Calculated properties

Formula; Case; Functional; Remark; Calculated electronic band gap of the surface slab before the recoil impulse [eV]
bare buckled-dimer Si(100)-p(2×2) + F (1.7 nm⁻²); recoil ejection of F from the surface, kick along the outward normal to the F atom, which has 1 F-Si bond to the surface and is outermost, 1.18 nm² cell at 0 K; DFT (r2SCAN); on a coarse k-mesh that may miss the band edges; 0.62